{"formula": "GaSb", "sg": "I-4m2", "case": "+3% biaxial strain in the (001) plane", "xc": "DFT-PBEsol", "a-axis lattice constant [Å]": 4.452, "unit cell dimension c [Å]": 5.942}
{"formula": "Ge5SiAsP5", "sg": "Cm", "case": "two-dimensional crystal, 1L nanosheet", "xc": "r²SCAN+D3(BJ)", "remark": "doubtful", "ionisation energy [eV]": 5.9}
{"formula": "SiGe", "sg": "Cm", "xc": "DFT-PBEsol", "volume [Å³/atom]": 21}
{"formula": "Sb2STe2", "sg": "P1", "case": "Ge substituting for Sb (site 4 of 6), 1 in every 12 substituted", "xc": "MACE-MPA-0+D3(BJ) (machine-learned potential)", "substitution energy E_sub [eV]": 0.0}